DFT results

Q: What does SevenNet-0 (machine-learned potential) give for Hf5AlSiC3 (R3m) (+2% biaxial strain in the (0001) plane)?
A: The atomic volume is 15.9 Å³/atom.